We ran r2SCAN-L on VCr5 (Cmmm) and found that its DOS near EF (about ±0.2 eV) is 0.580 states/eV per atom.
When In3GaBSb5 (R3m) is calculated with DFT-r2SCAN, the DOS near EF (about ±0.2 eV) is 0.068 states/eV per atom.
We ran DFT-r2SCAN on Ir2Al3 (I4/mmm) (cell parameters taken from Co2Al3) and found that its DOS near EF (about ±0.2 eV) is 0.519 states/eV per atom.
When V2Ir3Zn (P4/mmm) is calculated with LDA (VWN), the DOS near EF (about ±0.2 eV) is 0.901 states/eV per atom.